GGA-PBE predicts that disodium peroxide (P63/mmc, hexagonal) has a ρ of 2.50 g/cm3, an energy relative to the most stable decomposition products of 11 meV/atom and a cohesive energy (E_coh) of 3.15 eV per atom. In experiments on Na2O2 (hexagonal, P-62m), the density is 2.6 g/cm³.

r²SCAN gives BaCu5O8Sr (Pmmm, orthorhombic) a ρ of 4.99 g/cm3, an energy relative to the most stable decomposition products of 53 meV/atom and a cohesive energy (E_coh) of 4.41 eV per atom.